DFT results

When Fe4PtPdNi2 (space group Cmmm) (at 5 GPa) is calculated with HSE03, the theoretical VBM–CBM gap is 0.0 eV.